- BaReN$_3$ (Cmcm): GGA-PBEsol bulk modulus B$_0$ 93 GPa